Calculated properties

Crystal & Symmetry & Case & Functional & Remark & Result \\
\hline
trigonal Ga₂AlNAs₂ & P3̄m1, trigonal & - & HSE12 & - & density of states N(E) averaged over approximately E_F ± 0.2 eV 0.231 states/eV per atom \\
cubic AlCo₃ & Pm3̄m, cubic & parallel spins & WC & - & density of states N(E) averaged over approximately E_F ± 0.2 eV 1.579 states/eV per atom; average Fermi velocity 1.578 10⁵ m/s; spin polarisation in the vicinity of the Fermi level -77.76 %; maximum spin magnetic moment on a single atom 1.312 Bohr magnetons \\
V2Ni2Au & P4/mbm & - & GGA-PBEsol & - & density of states N(E) averaged over approximately E_F ± 0.2 eV 0.898 states/eV per atom \\
tetragonal tungsten digermanide & I4/mmm, tetragonal & - & SCAN+rVV10 & - & density of states N(E) averaged over approximately E_F ± 0.2 eV 0.188 states/eV per atom; average Fermi velocity 4.741 10⁵ m/s \\
trigonal Rh₂Ga₂Ge & P3̄m1, trigonal & - & AM05 & doubtful: the average over energy may be far from the value at the Fermi level itself, and can even change the other way & density of states N(E) averaged over approximately E_F ± 0.2 eV 0.523 states/eV per atom \\
tetragonal PbPd₆Bi & P4/mmm, tetragonal & - & r2SCAN meta-GGA & doubtful: the k-mesh, or the interpolation on it, may be too coarse & density of states N(E) averaged over approximately E_F ± 0.2 eV 0.481 states/eV per atom \\
W4Mo3 & R-3m & +2.4% biaxial strain in the (0001) plane & HSE06 hybrid DFT & - & density of states N(E) averaged over approximately E_F ± 0.2 eV 0.382 states/eV per atom; E(ε) − E(0) 30.09 meV/atom; direction-averaged in-plane stress σ_ip (positive for tension) 12.24 GPa \\
orthorhombic Mg₄PtRh & Cmmm, orthorhombic & - & SCAN & - & density of states N(E) averaged over approximately E_F ± 0.2 eV 0.225 states/eV per atom \\
tetragonal Al₅N₂P₂Sb & I4̄m2, tetragonal & - & r2SCAN meta-GGA & doubtful & density of states N(E) averaged over approximately E_F ± 0.2 eV 0.148 states/eV per atom \\
MnNiZn2 & I4/mmm & at 3 GPa & r2SCAN+rVV10 & - & density of states N(E) averaged over approximately E_F ± 0.2 eV 0.364 states/eV per atom; average Fermi velocity 5.946 10⁵ m/s; spin polarisation in the vicinity of the Fermi level -11.94 %; maximum spin magnetic moment on a single atom 3.688 Bohr magnetons \\
trigonal Ru₄PtNi & P3m1, trigonal & - & v2-sregTM & - & density of states N(E) averaged over approximately E_F ± 0.2 eV 0.987 states/eV per atom \\
1T-niobium diselenide & - & applied [0001]–[112̄0] shear of +1.5% & TM & - & density of states N(E) averaged over approximately E_F ± 0.2 eV 0.606 states/eV per atom; average Fermi velocity 4.540 10⁵ m/s \\
orthorhombic MgRuIn & Amm2, orthorhombic & - & GGA-PBEsol & - & density of states N(E) averaged over approximately E_F ± 0.2 eV 0.430 states/eV per atom \\
tetragonal Cr₅W₂ & I4/mmm, tetragonal & - & GGA-PBEsol & - & density of states N(E) averaged over approximately E_F ± 0.2 eV 0.703 states/eV per atom \\
orthorhombic Al₂B₃As₃Sb₂ & Imm2, orthorhombic & - & DFT-LDA & - & density of states N(E) averaged over approximately E_F ± 0.2 eV 0.073 states/eV per atom \\
tetragonal BaLaTi₂S₅ & P4/mmm, tetragonal & - & WC & - & density of states N(E) averaged over approximately E_F ± 0.2 eV 0.434 states/eV per atom \\